Simulation summary

Task: estimate the PET-MAD-S 1.6 (machine-learned potential) result for N1 Sc1 Sn1 Ti1 (P-3m1, no. 164).
Answer: heat of formation -1.3 eV/atom